Calculated properties

We ran transition-state theory on r²SCAN+rVV10 (no better than guessing on published processes) on the initial uptake of (ethylcyclopentadienyl)(pyrrolyl)ruthenium with no inhibitor on clean Co(0001) surface versus an a-SiO<sub>2</sub> surface with 4.1 OH groups per nm² (precursor partial pressure 10 Pa) (remark: this method missed its lab check on sticking probabilities; first steps on ideal surfaces, not a film's selectivity; one patch of a glass that a learned potential made; the slab has a lower form; this approach missed its lab check on selectivity; uptake on Co(0001) may be too high; uptake on SiO2 is rough) and found that its log10 of the relative uptake rate on Co(0001) versus SiO<sub>2</sub> at 250 °C is 5.8 and its log10 of the relative uptake rate on Co(0001) versus SiO<sub>2</sub> at 350 °C is 4.9.
We ran PBE0-D3(BJ)//ωB97X-D3(BJ) on the dissociative attachment process e + SiBrI → I + SiBr⁻ in the gas phase (remark: not checked against measurements) and found that its E<sub>th</sub> (thermochemical, 0 K) is 1.52 eV.
We ran r²SCAN-D4//ωB97X-D3(BJ) on the gas-phase DEA channel NbO(NH<sub>2</sub>)<sub>2</sub> + e⁻ → NbO(NH<sub>2</sub>)⁻ + NH<sub>2</sub> (remark: not checked against measurements; a ground state's spin is unsure) and found that its E<sub>th</sub> (thermochemical, 0 K) is 3.43 eV.
When Al(NEt2)3 adsorbed on hydroxylated α-Al2O3(0001), with 15.3 bridging OH per nm² (molecular adsorbate, areal density 0.73 nm⁻²) is calculated with rev-vdW-DF2//r²SCAN+rVV10 (remark: not checked against measurements; counts from the monomer, though the vapour can be largely dimers; a bond of the surface opens), the adsorption energy (negative if bound) is -1.46 eV.
When Si–O bond hydrolysis of Si(OCH<sub>2</sub>CH<sub>3</sub>)<sub>3</sub>-OCH<sub>2</sub>CH<sub>3</sub> in water (associative reaction in pure water with 3 more waters included explicitly) is calculated with r²SCAN-D4/SMD//B3LYP-D4 (remark: this method missed its lab check; in ωB97M-V/SMD it lies below a neighboring minimum, so is no barrier from that side), the Gibbs free energy change from the isolated reactants to the second transition state (involving 2 H transfers) at 25 °C is 78.6 kJ/mol and the free energy of TS3 with respect to the isolated reactants at 25 °C for Si–O bond cleavage with 2 hydrogen transfers is 78.4 kJ/mol.
We ran r²SCAN on r²SCAN+rVV10 geometries on an In atom (bonded to 3 C, and to N of the surface) of intact adsorbed InMe3 on pristine TiN(100) (surface coverage 0.86 nm⁻²) and found that its In Bader charge (ground state) is 1.21 e.
We ran HSE06+rVV10 on r²SCAN+rVV10 geometries on one Ti adatom on free-standing monolayer h-BN with a four-atom hole (one N and its three neighbours) whose 6 rim atoms are replaced by O (remark: the same calculation in r2SCAN+rVV10 missed its lab check) and found that its adsorption energy at the most stable site, relative to the isolated atom (positive = bound) is 0.81 eV, its energy at the top of the pass-through barrier, relative to the atom far from the sheet is -0.79 eV, its ΔE<sub>min</sub> (ref. adatom on pristine sheet) is -0.12 eV and its saddle-point energy for permeation through the sheet, relative to an adatom on the pristine sheet is -0.09 eV.
When the copper interstitial in zinc-blende GaP (defects of charge +1, ignoring scattering from mobile carriers) is calculated with PBEsol (partly with r²SCAN force constants) + T-matrix and Boltzmann transport (remark: the same calculation in r2SCAN missed its lab check on dopants that give free carriers; the defect's scattering is probably a little low; may not be converged in the phonon mesh), the phonon thermal conductivity at 300 K and a defect density of 1 × 10¹⁷ cm⁻³ is 95.6 W/(m K), the lattice thermal conductivity at 300 K for a defect concentration of 1 × 10¹⁸ cm⁻³ is 87.7 W/(m K), the κ<sub>lat</sub>(300 K) at a defect concentration of 1×10¹⁹ cm⁻³ is 64.4 W/(m K), the κ<sub>latt</sub>(300 K) at a defect concentration of 1×10²⁰ cm⁻³ is 33.9 W/(m K) and the κ<sub>L</sub> at 300 K with 1 × 10²¹ defects/cm³ is 15.4 W/(m K).